We ran PBEsol on rhombohedral IrCo (space group R-3m) (remark: not the ground state) and found that its DOS near EF (about ±0.2 eV) is 1.313 states/eV per atom, its ⟨vF⟩ is 4.145 10⁵ m/s, its electron spin polarization in an energy window around EF is -13.83 % and its largest local spin magnetic moment μ_spin is 1.573 μ_B. We ran AM05 on orthorhombic Bi₃N₅ (space group Imm2) and found that its DOS near EF (about ±0.2 eV) is 0.320 states/eV per atom. We ran PBE on tetragonal CoNiSi₄ (space group P4/mmm) (-1.2% isotropic strain within the (001) plane) and found that its DOS near EF (about ±0.2 eV) is 0.184 states/eV per atom, its strain energy is 2.694 meV atom⁻¹ and its average in-plane normal stress (+ tensile, − compressive) is -2.679 GPa. When FeSi-type RhSn (uniaxial [110] strain of -0.5%) is calculated with rSCAN (remark: doubtful), the DOS near EF (about ±0.2 eV) is 0.229 states/eV per atom. We ran optB88-vdW on trigonal Cu₂MgSiO₄ (space group P-3m1) (remark: doubtful) and found that its DOS near EF (about ±0.2 eV) is 0.301 states/eV per atom. We ran PBE on TiMoC (space group I-4m2) (+1% biaxial strain in the (001) plane) and found that its DOS near EF (about ±0.2 eV) is 0.572 states/eV per atom, its strain energy is 3.099 meV atom⁻¹ and its average in-plane normal stress (+ tensile, − compressive) is 3.990 GPa. We ran r2SCAN on Co3NiCu3Zn (space group P-6m2) (at 8 GPa) and found that its DOS near EF (about ±0.2 eV) is 0.633 states/eV per atom, its electron spin polarization in an energy window around EF is -49.90 % and its largest local spin magnetic moment μ_spin is 1.750 μ_B. We ran rSCAN on monoclinic ordered W₀.₆₂₅Mo₀.₃₇₅ (space group P2) (at 8 GPa) and found that its DOS near EF (about ±0.2 eV) is 0.456 states/eV per atom. We ran PBE on tetragonal ordered Mo₀.₅W₀.₅ (space group P4/mmm) (remark: doubtful) and found that its DOS near EF (about ±0.2 eV) is 0.905 states/eV per atom. When orthorhombic CsTiSSe (space group Pmm2) is calculated with PBE, the DOS near EF (about ±0.2 eV) is 0.607 states/eV per atom, the ⟨vF⟩ is 1.344 10⁵ m/s, the electron spin polarization in an energy window around EF is 90.25 % and the largest local spin magnetic moment μ_spin is 1.160 μ_B. We ran PBEsol on cubic LaB₆ (space group Pm-3m) (shear strain of +1.5% between the [110] and [001] directions) and found that its DOS near EF (about ±0.2 eV) is 0.136 states/eV per atom. When VC (Fm-3m) is measured, the shear modulus is 157 GPa (298 K) and the Young's modulus is 434 GPa (B1). We ran PBE on rock-salt VC and found that its DOS near EF (about ±0.2 eV) is 0.567 states/eV per atom, its ⟨vF⟩ is 4.647 10⁵ m/s, its Voigt–Reuss–Hill shear modulus is 212.1 GPa, its polycrystalline Young's modulus (Hill) is 517.0 GPa, its c11 is 643.6 GPa and its c12 is 138.2 GPa. When orthorhombic WAl₂ (space group Cmmm) is calculated with PBEsol, the DOS near EF (about ±0.2 eV) is 0.585 states/eV per atom, the Voigt–Reuss–Hill shear modulus is 61.14 GPa and the polycrystalline Young's modulus (Hill) is 162.4 GPa. When Sr2NbTiO6 (space group P4/mmm) (-1% biaxial strain in the (001) plane) is calculated with PBEsol, the DOS near EF (about ±0.2 eV) is 0.185 states/eV per atom, the strain energy is 3.469 meV atom⁻¹ and the average in-plane normal stress (+ tensile, − compressive) is -4.379 GPa. We ran PBE on cubic perovskite SrVO₃ (+1% biaxial (111) strain at constant perpendicular cell length) and found that its DOS near EF (about ±0.2 eV) is 0.320 states/eV per atom and its largest local spin magnetic moment μ_spin is 0.000 μ_B. When Nb4CN3 (space group Cmmm) (+4.5% shear strain between [001] and [100]) is calculated with r2SCAN, the DOS near EF (about ±0.2 eV) is 0.377 states/eV per atom, the strain energy is 15.78 meV atom⁻¹ and the shear stress is 10.48 GPa.